compound	case	theory	remark	result
AA-stacked bilayer WS₂ (parallel, AbA AbA)	compressed along the stacking direction at 2 GPa, stacking written bottom first, anions in caps	DFT (LDA)	not checked against measurements	energy (enthalpy) relative to AbA BcB stacking 135.53 meV per unit cell; interlayer spacing between the facing atomic planes 3.396 Å
a parallel bilayer of H-MoTe2 midway between AbA BcB and AbA CaC stacking	under a vertical pressure of 4 GPa, sites lettered from the bottom, anions in capitals	optB86b-vdW	not checked against measurements; sensitive to the choice of valence shells	energy (enthalpy) relative to AbA BcB stacking 59.71 meV per unit cell; interlayer spacing between the facing atomic planes 3.183 Å
a parallel bilayer of MoS2 with its upper layer shifted 1/6 of the cell's long diagonal from AbA AbA stacking	under a vertical pressure of 4 GPa, sites lettered from the bottom, anions in capitals, AbA BcB is at 1/3	r²SCAN+rVV10	not checked against measurements	energy (enthalpy) relative to AbA BcB stacking 114.34 meV per unit cell; interlayer spacing between the facing atomic planes 3.090 Å; electrostatic potential step (vacuum above minus below) -20.4 mV
AA-stacked bilayer MoSe₂ (parallel, AbA AbA)	compressed along the stacking direction at 1 GPa, stacking written bottom first, anions in caps	DFT (LDA)	not checked against measurements	energy (enthalpy) relative to AbA BcB stacking 115.66 meV per unit cell; interlayer spacing between the facing atomic planes 3.626 Å
a parallel bilayer of WSe2 in AbA AbA stacking	under a vertical pressure of 0.5 GPa, sites lettered from the bottom, anions in capitals	rev-vdW-DF2	not checked against measurements; sensitive to the choice of valence shells	energy (enthalpy) relative to AbA BcB stacking 90.81 meV per unit cell; interlayer spacing between the facing atomic planes 3.715 Å